First-principles data

Calculations on Ta5Cr (P4/mmm) with MACE-MPA-0 (machine-learned potential) yield a formation energy per atom of 0.0 eV atom⁻¹.
With PET-OMat-S (machine-learned potential), we obtain for Na2LaBiTe4 (P2/m) a formation energy per atom of -1.0 eV atom⁻¹.